According to DFT-LDA, P_{N} in Sr4In2N (I41/amd, tetragonal) (1 out of 4) (remark: doubtful: it includes the strain energy of another functional's geometry) has an energy of substitution of 1.67 eV.
According to HSE06 hybrid DFT, the (11-20) facet of BeZn4S5 (R3m, rhombohedral) (7.4 Å thick film) has a computed Eg (direct) of 3.857 eV.
According to HSE06 hybrid DFT, Zr_{Sc} (8-fold site) in Sc3Zn2Ga (P-3m1, trigonal) (1 out of 18) has an energy of substitution of 0.28 eV.
At the DFT (PBEsol) level, a neutral Y vacancy in La3Y2Sn3 (P63/mcm) (32-atom cell, from the pure elements) shows a ΔEf of 1.96 eV.
According to DFT (PBEsol), N_{i}^{0} in Hf2Ga2Al (Fdd2, orthorhombic) (30 atoms per supercell) has a DOS near EF (about ±0.4 eV) of 0.399 states/eV per atom.
At the DFT (PBEsol) level, Ir_{K}^{0} in potassium hexafluoroiridate(IV) (P-3m1, trigonal) (27 atoms per supercell) shows a DOS near EF (about ±0.4 eV) of 0.607 states/eV per atom, a spin polarization near the Fermi level of -19.44 %, a net spin magnetization integrated over the cell of 0.997 μB and a maximum local spin moment of 0.188 μB.
According to r2SCAN meta-GGA, P_{O} (4-fold site) in T′-phase lanthanum copper oxide (1 out of 20) has an energy of substitution of 6.92 eV.
At the HSE06 hybrid DFT level, the (11-20) facet of BaRuPtO6 (P312, trigonal) (7.9 Å thick film) shows a magnetization M of 0.22 μ_B/atom.
According to r²SCAN+D3(BJ), V3C (Pmmn, orthorhombic) has an atomic volume of 11.3 Å³ per atom.
According to DFT-LDA, the (10-10) surface of Ti2Si (P-62m) (5.9 Å film) has a WF of 4.04 eV.
At the WC level, Ba_{Rb} in RbTlBr3 (R-3, rhombohedral) (1 out of 6) (remark: doubtful) shows a net spin magnetization integrated over the cell of 0.394 μB and a maximum local spin moment of 0.065 μB.
According to HSE06 hybrid DFT, the (010) facet of CuZn3Ga (Cmcm, orthorhombic) (5.7 Å thick film) (remark: doubtful: it includes the strain energy of another functional's geometry) has a γ_surf of 0.91 J/m².
According to r2SCAN meta-GGA, orthorhombic platinum monosilicide (Pnma, orthorhombic) (remark: doubtful: the k-mesh, or the interpolation on it, may be too coarse) has a unit-cell edge length a of 5.600 Å, a b-axis length of 3.622 Å and a unit cell dimension c of 5.944 Å. In the lab, it shows a = 5.93 Å (oP8, on the paper's own axes).
At the r2SCAN meta-GGA level, the (100) facet of Zn2Ga2Al3 (C2/m, monoclinic) (22.8 Å thick film) shows a WF of 4.30 eV.
According to MACE-MPA-0 (machine-learned potential), Fe5Ge3 (Im-3m, cubic) has a ΔEf of 0.00 eV/atom.
According to DFT (PBEsol), La2NiGa6 (Fm-3m) has a DOS near EF (about ±0.2 eV) of 0.324 states/eV per atom.